Crystal & System & Theory & Remark & Result \\
\hline
amorphous SiO2 with 4.1 OH per nm² & MoOCl4 adsorbed, 1.45 nm² cell, gas at 10 Pa & transition-state theory on HSE06-D3(BJ)//r2SCAN+rVV10 & not checked against measurements; one patch of a glass that a learned potential made; the slab has a lower form & log10 of the equilibrium fractional coverage by the intact molecule, ignoring reactions (250 °C) -4.9 \\
gaseous TiCl3(NCO) & name: trichloro(isocyanato)titanium & ωB97X-D3(BJ) & - & Hirshfeld charge on the Ti atom 0.51 e; Hirshfeld charge on each Cl atom -0.11 e; Hirshfeld charge on the isocyanato ligand -0.17 e \\